DFT results

| crystal | functional | remark | result |
|---|---|---|---|
| H-phase Ti<sub>2</sub>AlN(0001)/palmierite-type Ba<sub>3</sub>V<sub>2</sub>O<sub>8</sub>(0001) interface | r2SCAN+rVV10 with HSE06 band edges | this method failed a lab check: a barrier's change between two metals on one substrate | Schottky barrier Φ<sub>n</sub> 0.474 eV; Schottky barrier Φ<sub>p</sub> 4.87 eV |
| Pb(111)/scheelite-type HfGeO<sub>4</sub>(001) interface | r2SCAN+rVV10 with HSE06 band edges | - | Schottky barrier Φ<sub>n</sub> 1.33 eV |
| hexagonal Ti(0001)/cubic ScAs(100), lattice match 2 | r2SCAN+rVV10 | - | W<sub>sep</sub> 2.83 J m-2; shortest nearest-neighbour distance across the interface 2.62 angstrom; CPD 0.323 eV |
| α-Tl(0001)/hexagonal Si<sub>3</sub>N<sub>4</sub>(10-10) interface, lattice match 2 | r2SCAN+rVV10 with HSE06 band edges | this method failed a lab check: a barrier's change between two metals on one substrate | Schottky barrier Φ<sub>n</sub> 4.11 eV; Schottky barrier Φ<sub>p</sub> 1.68 eV |